Within r²SCAN, a (010)-oriented orthorhombic Ag2GeTeS2 surface (space group Imm2, orthorhombic) is found to have a γ_surf of 0.27 J/m2.